Simulation summary

TiVCo4Sn2 (space group P4/mmm) by r2SCAN+rVV10 (remark: doubtful: it includes the strain energy of another functional's geometry) -> enthalpy of mixing ΔH_mix from the Fm-3m end members VCo2Sn and TiCo2Sn -3.902 meV/atom